According to HSE06, the Ruddlesden-Popper strontium orthotitanate (100) surface in I4/mmm (7.7 Å thick film) has a mean nearest-neighbor separation of 2.067 Å, a height difference between the highest and lowest nuclei in the film of 6.152 Å and a shortest interatomic distance of 1.834 Å.

According to PET-OMAD-S (machine-learned potential), Sc2InSe in P6_3/mmc has a lowest optical phonon frequency at Γ (imaginary shown as negative) of 62.56 cm⁻¹.

According to PBEsol, the K2HOBr (010) surface in P2_1/m (8.4 Å thick film) has an ionization energy of 5.01 eV.

According to PBEsol, La3Cu in P4/mmm (remark: without LO-TO splitting) has a highest-frequency Γ mode without LO–TO splitting of 111 cm⁻¹.

At the HSE06 level, the (010) surface of CaLaCuTe3 in P21/m (8.6 Å film) shows an ionization energy of 5.17 eV.

Experimentally, undoped Si3N4 (γ, spinel, Fd-3m) has a band gap of 5.05 eV. At the sX-LDA level, Nb_Si (6-fold site) in cubic silicon nitride (16.7% Nb doping) (remark: doubtful: a hybrid seldom loses a moment, so this one has probably kept a false state from its start) shows a computed width of the largest electronic gap close to E_F of 1.353 eV, a computed ε(lowest unoccupied) − ε(highest occupied) of 0.000 eV, a total spin magnetic moment of the cell of 0.111 Bohr magnetons and a maximum spin magnetic moment on a single atom of 0.088 Bohr magnetons.

At the HSE06 level, a neutral As vacancy in SrCaMgPAs in Cmc21 (60-atom cell, from the pure elements) (remark: doubtful: it includes the strain energy of another functional's geometry) shows an E_form of 4.41 eV.

According to PBEsol, Li_Ag in Ca3Ag2Zn in C2/m (1/8 substitution) has an energy of substitution of 0.51 eV.

According to PET-OMAD-S (machine-learned potential), BaSr in P-3m1 has an E_form of 0.01 eV per atom.

At the r2SCAN level, the Ta8Ru (100) surface in I4/mmm (9.7 Å thick film) shows a mean density of states in a window of roughly ±0.2 eV centred on E_F of 0.870 states/eV per atom.

At the PBEsol level, Se_Cl in a sheet of ZrBrCl (8.33% Se doping) (remark: doubtful) shows an E_vac − E_CBM of 4.35 eV.

According to MACE-MPA-0 (machine-learned potential), a neutral Ag-on-Pt antisite (site 4 of 4) in Y2Pt9Ag in P4/mmm (24-atom cell, from the pure elements) has an E_form of 0.15 eV.